Calculated properties

According to MACE-MPA-0 (machine-learned potential), RhBaPO<sub>6</sub> in P-31c has a lowest optical phonon at the zone centre (negative if imaginary) of 56.84 cm⁻¹.

According to PBEsol, Zr<sub>7</sub>HfC<sub>4</sub>O in R3m has a lowest optical phonon at the zone centre (negative if imaginary) of 140.6 cm⁻¹.

At the PBEsol level, ScNb<sub>2</sub>Mg<sub>2</sub> in I4/mmm shows a lowest optical phonon at the zone centre (negative if imaginary) of 78.85 cm⁻¹.

At the HSE06 level, Al<sub>2</sub>PdFe in P4/mmm (same cell size and shape as FeNiAl<sub>2</sub>) shows a lowest optical phonon at the zone centre (negative if imaginary) of 181.7 cm⁻¹.

At the PET-OMat-S (machine-learned potential) level, KSbTe<sub>2</sub> in R3m shows a lowest optical phonon at the zone centre (negative if imaginary) of 63.64 cm⁻¹.

At the r2SCAN level, Lu in P63/mmc (+1.5% uniaxial strain along [11-20], other dimensions held) shows a lowest optical phonon at the zone centre (negative if imaginary) of 68.77 cm⁻¹.

According to rev-vdW-DF2, Cu<sub>2</sub>TeBr<sub>6</sub> in R-3 has a lowest optical phonon at the zone centre (negative if imaginary) of 42.93 cm⁻¹.

At the SevenNet-0 (machine-learned potential) level, ordered Zr<sub>0.8</sub>Ti<sub>0.2</sub>S in C2/m shows a lowest optical phonon at the zone centre (negative if imaginary) of 30.12 cm⁻¹.

At the rVV10 level, C20H10N2 in P-1 (at 1.5 GPa) shows a lowest optical phonon at the zone centre (negative if imaginary) of 50.24 cm⁻¹.

According to PET-MAD-S 1.6 (machine-learned potential), Al<sub>2</sub>In<sub>3</sub>B<sub>2</sub>N<sub>7</sub> in I4mm has a lowest optical phonon at the zone centre (negative if imaginary) of -590.1 cm⁻¹.

At the SevenNet-l3i5 (machine-learned potential) level, Ni<sub>4</sub>PdCo<sub>2</sub>Mn in P-4m2 shows a lowest optical phonon at the zone centre (negative if imaginary) of 116.4 cm⁻¹.

At the PET-OMat-S (machine-learned potential) level, LaMg<sub>2</sub>Eu in Fm-3m shows a lowest optical phonon at the zone centre (negative if imaginary) of 88.04 cm⁻¹.